Calculated properties

When Lu incorporated on the Pd sublattice in B2 PdCu (1 out of 16) is calculated with r2SCAN meta-GGA, the density of states N(E) averaged over approximately E_F ± 0.4 eV is 0.412 states/eV per atom.
We ran OFR2 on B incorporated on the C sublattice (site 1 of 2) in monoclinic ZrTi5C6 (space group C2/m, monoclinic) (1 out of 18) and found that its density of states N(E) averaged over approximately E_F ± 0.4 eV is 0.177 states/eV per atom.